First-principles data

DFT (r2SCAN) run on TaW2N [P4/nmm] (remark: with spin-orbit coupling) finished: energy relative to competing phases = 71 meV per atom
r2SCAN+rVV10 run on SnZn2As2I2 [#115] finished: energy relative to competing phases = 1 meV per atom
DFT (r2SCAN) run on Pd3BH [R3c] finished: energy relative to competing phases = 22 meV per atom, density of states at the Fermi energy = 0.25 per eV per atom
r2SCAN+rVV10 run on MgLi2Se2 [#160] finished: energy relative to competing phases = 29 meV per atom
r2SCAN+rVV10 run on ZnHgGeS4 [#82] finished: energy relative to competing phases = 24 meV per atom
DFT (r2SCAN) run on Zr3PbCa2O9 [#62] (remark: with spin-orbit coupling) finished: energy relative to competing phases = 31 meV per atom
r2SCAN+rVV10 run on W2HgSmO8 [#2] finished: energy relative to competing phases = 23 meV per atom
DFT (r2SCAN) run on TaZr3O3NS4 [#4] finished: energy relative to competing phases = 40 meV per atom
DFT (r2SCAN) run on IrLi2 [#191] finished: energy relative to competing phases = 45 meV per atom, density of states at the Fermi energy = 0.19 per eV per atom
DFT (r2SCAN) run on Al16Ba8O31 [#149] finished: energy relative to competing phases = 18 meV per atom
DFT (r2SCAN) run on PbHfO3 [Pbam] (remark: with spin-orbit coupling) finished: energy relative to competing phases = 35 meV per atom
DFT (r2SCAN) run on InCdHgCuTe4 [#82] finished: energy relative to competing phases = 7 meV per atom
hybrid DFT (HSE06) run on SnPbO4 [#18] (remark: with spin-orbit coupling) finished: energy relative to competing phases = 31 meV per atom
r2SCAN+D4 run on TeSeO4 [P42/m] finished: energy relative to competing phases = 25 meV per atom
DFT (r2SCAN) run on BiMg4CaSrSb3 [#156] finished: energy relative to competing phases = 2 meV per atom
optB86b-vdW run on PoSe3 [#164] (remark: with spin-orbit coupling) finished: energy relative to competing phases = 78 meV per atom
r2SCAN+rVV10 run on LaTlTeSe [#216] (remark: with spin-orbit coupling) finished: energy relative to competing phases = 42 meV per atom
DFT (r2SCAN) run on BeGeN2 [#115] finished: energy relative to competing phases = -158 meV per atom
DFT (r2SCAN) run on ZrTlCsTe2Se [#14] finished: energy relative to competing phases = -1 meV per atom
DFT (r2SCAN) run on SnRhMgSc [#216] finished: energy relative to competing phases = 91 meV per atom
hybrid DFT (HSE06) run on Zn4H2SCl4 [#36] finished: energy relative to competing phases = 38 meV per atom
DFT (r2SCAN) run on Mg5Ca2Li5C6P6 [#156] finished: energy relative to competing phases = 35 meV per atom, density of states at the Fermi energy = 0.09 per eV per atom
DFT (r2SCAN) run on MgTiB4 [P6/mmm] finished: energy relative to competing phases = 24 meV per atom
r2SCAN+U run on Cu4Pr4O11 [#10] finished: energy relative to competing phases = 49 meV per atom